Computed values

Calculations on Zn3Ga2Se6 (Cm) with HSE06 yield a net magnetic moment of 0.00 μB per atom. With r2SCANh, we obtain for Hg2BeTe3 (Cmc2_1) a net magnetic moment of 0.00 μB per atom. Calculations on La3InTe6 (Cmc2_1) with r2SCAN+rVV10 yield a net magnetic moment of 0.00 μB per atom. Calculations on Ba6Ga2O (P2_1/c) with r²SCAN (remark: the magnetic order is undecided) yield a net magnetic moment of 0.13 μB per atom. With r2SCANh, we obtain for Ag2InBSe4 (I-4) a net magnetic moment of 0.00 μB per atom. With HSE06, we obtain for In3AsP2 (Cc) a net magnetic moment of 0.00 μB per atom. Calculations on Ba3Nb4O12 (Im-3m) with r²SCAN yield a net magnetic moment of 0.00 μB per atom. Calculations on Ba2LuSbO6 (Fm-3m) with r²SCAN yield a net magnetic moment of 0.00 μB per atom.